crystal & space group & case & functional & N–Ta bond length at the defect [Å] \\
\hline
polar orthorhombic HfO$_{2}$ & #29 & Ta$_{Hf}$-N$_{O}$, charge state 0, 4-fold coordinated O site, C1 symmetry & RPBE at r2SCAN's lattice & 1.986 \\